diamond cubic silicon [Fd-3m, No. 227], Fe interstitial paired with the H interstitial, charge +2, spin 3/2, about Cs symmetry, nucleus: Fe with 10 Si at 2.42 to 2.81 Å, part of the defect and with the most spin / r2SCAN on HSE06 geometries / integrated spin magnetization in the atom's Voronoi volume: 2.544 electrons
H-covered pseudomorphic Si0.5Ge0.5(001)-2×1 with the in-plane lattice of Si, film strain −2.0%, reaction BH3(g) + H* → BH2* + H2(g) (exchange with a surface group; the two bonds swap partners) at a surface Si atom, 2.36 nm² cell / transition-state theory on RPBE//r2SCAN+rVV10 (remark: not checked against measurements; one random arrangement of the alloy; other bonds change too) / lg(r/s⁻¹) per free surface site, gas → TS, 1 Torr, 400 °C: 3.5 / lg(r/s⁻¹) per free surface site, gas → TS, 1 Torr, 600 °C: 4.0 / lg(r/s⁻¹) per free surface site, gas → TS, 1 Torr, 800 °C: 4.3 / lg(r/s⁻¹) per free surface site, gas → TS, 1 Torr, 1000 °C: 4.5
reduced-density amorphous InGaZnO4 (ρ = 5.24 g cm⁻³), In atom (bonded to 5 O; 3.12 Å from the defect) at an O vacancy (charge +2; the missing O was bonded to 2 In and 2 Zn; nearest metals Zn at 2.3 Å, Zn at 3.1 Å, In at 3.1 Å and In at 3.2 Å) / HSE06 on r2SCAN geometries (remark: such values missed their lab check, which had only other elements; a learned potential made the glass) / ¹¹⁵In NQCC (C_Q): -301 MHz
O(ads) on CoSi2(111) (Si termination, CO precoverage 3.6 nm⁻²), 1.12 nm² cell / RPBE//rev-vdW-DF2 (remark: the same calculation in rev-vdW-DF2 missed its lab check on clean surfaces) / formation energy referenced to gas-phase H2O and H2: 0.25 eV / shift in adsorption energy vs. the clean surface (positive if weaker): 0.06 eV
gas-phase negative ion formation via e⁻ + BF(OH) → B(OH) + F⁻ / PBE0-D3(BJ)//ωB97X-D3(BJ) (remark: not checked against measurements) / minimum energy thermochemically required for the reaction at 0 K: 2.03 eV
initially clean Ir(111) after adsorption of 3.9 I atoms per nm², removal of one surface atom as Ir(g), 0.76 nm² cell / rev-vdW-DF2//r2SCAN+rVV10 (remark: not checked against measurements; an upper bound) / energy required for removal at the least strongly held site found, any ligands being taken from the surface: 8.70 eV
coherent, periodic (110) multilayer of perovskite-phase SrTiO3 and BaZrO3, 3 and 1 cation planes in turn, stress-free, space group Pmc21, pseudocubic axes a ≤ b / r2SCAN+rVV10 (remark: not checked against measurements; the cell is polar, so this may be a frozen ferroelectric's response; omits the quantum motion that keeps real SrTiO3 non-polar) / polarization estimated from nominal ionic charges: 19.5 μC/cm2
Mo(110), with half a layer of O in threefold hollows (2×1), surface O atom (bonded to 3 Mo, and to Ta of the adsorbate; 0.4 Å above the adsorbate-free surface's top heavy atom; one of 2 alike) beside reacted Ta(NMe2)5 (split into C8H24N4Ta (on Mo and O) and C2H6N (on Mo)), coverage 0.89 per nm² / PBEsol ΔSCF on r2SCAN+rVV10 geometries (remark: its lab check passed, but had no case like this; other products may be lower) / BE(O 1s) relative to the Fermi edge with single-line experimental calibration: 530.95 eV
copper substituting for a single silicon atom 0.6 Å beneath the nickel-terminated (100) surface of delta-Ni2Si, axes b < a < c / r2SCAN+rVV10 on rescaled rev-vdW-DF2 geometries (remark: the same calculation in rev-vdW-DF2 missed its lab check on pure metals) / energy of the impurity at this site relative to the same kind of site 3.5 Å deep (negative means more stable here): 0.41 eV
lutetium monosilicide [Cmcm, No. 63], off-center O on Si's site / r²SCAN (remark: not checked against measurements) / formation energy above that of the most favorable O site, at the Lu-rich extreme where the formation energy of a native defect falls to zero: 0.00 eV / formation energy above that of the most favorable O site, at the Si-rich extreme where the formation energy of a native defect falls to zero: 2.50 eV / ΔEf relative to the most stable O site (midpoint chemical potentials): 0.72 eV
free-standing wz-GaN(11-20) (bulk space group P6_3mc, thickness of 10 cation layers), with 1 NH3 taken up on each face per 29 Å² cell / one-shot HSE06 on r2SCAN+rVV10 orbitals and geometries (remark: this method missed its lab check; sensitive to the arrangement of H; the k-mesh can miss a band edge) / ionisation energy I from bulk Ev (mean of top and bottom faces): 5.98 eV
COOH adsorbed on the Ru(0001) surface with 1.3 preadsorbed EtCp ligands per nm², 1.59 nm² cell / RPBE//rev-vdW-DF2 (remark: the same calculation in rev-vdW-DF2 missed its lab check on clean surfaces; the clean surface's cell may differ in width) / shift in adsorption energy vs. the clean surface (positive if weaker): 0.02 eV
Si_i in amorphous W2C, relaxed from the largest voids, mean over sites / RPBE on r2SCAN geometries (remark: not checked against measurements; a learned potential made the glass; the glass settled further at some sites) / heat of solution relative to bulk Si: 0.35 eV
NH2⁻ formation from IrCl(NH2) by gas-phase DEA with loss of neutral IrCl / B2GP-PLYP-D3(BJ)//ωB97X-D3(BJ) (remark: not checked against measurements; a ground state's spin is unsure; spin-contaminated) / minimum energy thermochemically required for the reaction at 0 K: 2.77 eV
amorphous Si3N4 with 4.3×10¹⁴ cm⁻² NH2 and 4.3×10¹⁴ cm⁻² NH, HfCl4 adsorbed on a full inhibitor layer of methanesulfonic acid (bound by MeSO3H + NH2* → CH3SO3* + NH3; 3.4 per nm²), 1.16 nm² cell, gas at 10 Pa / transition-state theory on r2SCAN+rVV10 (remark: not checked against measurements; one patch of a glass that a learned potential made; the slab has a lower form; with estimated vibrations) / common logarithm of the fraction of sites occupied by the intact molecule at equilibrium at 250 °C, disregarding reactions: -0.2
Zr atom occupying an Ta site in amorphous Ru50Ta50, mean over sites / PBEsol on r2SCAN geometries (remark: not checked against measurements; a learned potential made the glass; only 2 sites gave a value; sites were chosen for an easy hop of the host's atom) / binding energy to a neighboring Ta vacancy (positive = attractive): 0.27 eV / migration barrier into a neighboring Ta vacancy: 0.46 eV
the 180° domain wall on (110) in polar orthorhombic (Pca21) Zr0.75Hf0.25O2, a twin that exchanges a and b, by the operation (b,-a,-c), cations ordered with one Hf in each 12-atom cell / r2SCAN+rVV10 / mean bond distance around Zr atoms in the domain interior: 2.160 Å / mean bond distance around Hf atoms in the domain interior: 2.144 Å / d_mean(Zr) at the domain wall: 2.177 Å / d_mean(Hf) at the domain wall: 2.168 Å / average Hf bond length in the activated state for wall propagation: 2.200 Å / average Zr bond length in the activated state for wall propagation: 2.198 Å
α-cristobalite SiO2(101) with 4.9 single silanols per nm², band of the O-H stretch of OH bonded to Hf (the highest in wavenumber of 3 such; one mode per cell) at the reacting site before the step Hf-O-H* + ZrCl4 → Hf-O-ZrCl3* + HCl (earlier: HfCl4 binds at O-H and loses Cl as HCl, then H2O replaces the grafted group's Cl with OH, releasing HCl (three times)), 1.6 nm² cell / rev-vdW-DF2 / avg. bond length (stretching bonds): 0.964 Å
dissociative attachment process e + CF2ClBr → Br + CF2Cl⁻ in the gas phase / r2SCAN-D4//ωB97X-D3(BJ) (remark: not checked against measurements) / minimum energy thermochemically required for the reaction at 0 K: 0.78 eV
gaseous AlH2(nPr), name: dihydrido(propyl)aluminium / binary-encounter-Bethe (BEB) theory on Hartree-Fock orbitals with an ωB97M-V threshold (remark: not checked against measurements) / total EI cross section (10 eV): 0.0402 Å² / total EI cross section (12 eV): 0.453 Å² / total EI cross section (15 eV): 1.75 Å² / total EI cross section (20 eV): 4.73 Å² / total EI cross section (30 eV): 8.76 Å² / total EI cross section (50 eV): 11.7 Å²
gas-phase dissociative ionization e⁻ + InH2(NHtBu) → InH2⁺ + NHtBu + 2 e⁻ / r2SCAN-D4//ωB97X-D3(BJ) (remark: not checked against measurements) / minimum energy thermochemically required for the reaction at 0 K: 9.59 eV
amorphous 1:1:4 indium-gallium-zinc oxide, Zn atom (neighbours O at 1.96, 2.01 and 2.06 Å; H at 1.65 Å; nearest metal Zn at 2.91 Å; 1.65 Å from the defect) at interstitial H (charge -1; as H on metal; nearest metals Zn at 1.6 Å, Zn at 1.9 Å, Zn at 2.6 Å, Zn at 2.8 Å and Zn at 2.9 Å) / LAK on r2SCAN geometries (remark: such values missed their lab check; a learned potential made the glass; usually not the lowest form at this charge; includes a lasting rearrangement of the glass) / zinc-67 quadrupolar coupling C_Q: 17.1 MHz / EFG asymmetry parameter η: 0.39
PZT 50/50 [R3m, No. 160], substitutional vanadium on the Zr site / HSE06 (remark: less sure for a partly filled d or f shell; the host's gap is unsure; this method missed its lab check) / (+/0) charge transition level above the VBM: 1.80 eV / (+/0) charge transition level below the CBM: 2.13 eV / (0/-) charge transition level above the VBM: 2.29 eV / (0/-) charge transition level below the CBM: 1.64 eV
amorphous HfO2 surface with an OH density of 6.7 nm⁻², reaction OH* + CF3COOH → O2CCF3* + H2O, 1.19 nm² cell, gas at 10 Pa / transition-state theory on HSE06-D3(BJ)//r2SCAN+rVV10 (remark: r2SCAN+rVV10 missed its lab check on sticking probabilities; an upper limit; no saddle was found; one patch of a glass that a learned potential made; with estimated vibrations) / base-10 logarithm of the per-site net rate in s⁻¹ at 150 °C, assuming no competing reactions: 4.4 / base-10 logarithm of the per-site net rate in s⁻¹ at 250 °C, assuming no competing reactions: 4.3 / base-10 logarithm of the per-site net rate in s⁻¹ at 350 °C, assuming no competing reactions: 4.3 / base-10 logarithm of the per-site net rate in s⁻¹ at 450 °C, assuming no competing reactions: 4.3
cubic boron arsenide [F-43m, No. 216], substitutional H on the As site, neutral, H relaxed off the site, 1e20 defects/cm³ / r2SCAN + T-matrix and Boltzmann transport (remark: this method missed its lab check) / suppression of the phonon thermal conductivity at 300 K: 93 % / defect contribution to the thermal resistivity at 300 K: 9.2 m K/kW
SrAl2Si2 [P-3m1, No. 164], r2SCAN structure / PBEsol / vF (Fermi-surface average): 5.15 ×10⁵ m/s
interstitial hydrogen in amorphous indium gallium oxide (In:Ga = 1:1), 180-atom sample no. 7 / r2SCAN + transition-state theory (remark: a learned potential made the glass; the activation energy is too high, to judge by measurements) / defect diffusivity at 100 °C in charge state +1, as log10(D in cm²/s): -22.4 / defect diffusivity at 200 °C in charge state +1, as log10(D in cm²/s): -17.8 / defect diffusivity at 300 °C in charge state +1, as log10(D in cm²/s): -14.8 / defect diffusivity at 400 °C in charge state +1, as log10(D in cm²/s): -12.7
4H-silicon carbide [P6_3mc, No. 186], substitutional As on the Si site paired with a C vacancy defect, on the hexagonal site of C and the hexagonal site of Si, net spin 0 μB at charge +1 and 1 μB at charge 0 / HISS (remark: such values missed their lab check) / free-to-bound emission linewidth at 0 K (hole capture in charge state 0): 0.37 eV
amorphous In-Ga-Zn oxide (In:Ga:Zn = 10:1:1), In atom (neighbours O at 2.13, 2.14, 2.14, 2.15 and 2.24 Å; nearest metal Ga at 3.26 Å; 5.5 Å from the defect) at an O vacancy holding one H (charge 0; as H on metal; the missing O was bonded to 3 In; nearest metals In at 2.1 Å, In at 2.1 Å, In at 3.1 Å, In at 3.7 Å and Ga at 3.7 Å) / r²SCAN (remark: a learned potential made the glass; it may ionize in a larger cell; this form is never the stable one in HSE06) / s-projected atomic spin population (PAW sphere): 0.006 electrons / np↑ − np↓ within the atomic PAW sphere: 0.002 electrons / nd↑ − nd↓ in the atom's PAW sphere: 0.001 electrons
fcc Cu Σ5(001) twist GB with C solute, 1.56 solute atoms per nm² / PBEsol (remark: the same calculation in r2SCAN missed its lab check) / minimum segregation energy over all sites, relative to the most stable bulk Cu site (negative if bound): -0.91 eV
HCO_ads → CO_ads + H_ads on aluminum-terminated theta-phase CuAl2(001) / rev-vdW-DF2 / d(C–H) at the transition state for the bond being cleaved: 1.61 Å / abs(ν_imag) at the TS, rigid slab: 236 cm^-1 / q_ads(TS), net Bader charge: -1.00 e / zero-point energy contribution to the forward activation barrier: -0.17 eV
adsorbed Mo2 cluster on the basal plane of monolayer 1T-PtSe2, lowest form found, unreacted with the surface / PBEsol (remark: the same calculation in r2SCAN+rVV10 missed its lab check; rests on an intact structure that is metastable against reacting with the surface) / E/atom above the bulk metal: 3.71 eV / binding energy per atom relative to free atoms (positive = bound): 3.40 eV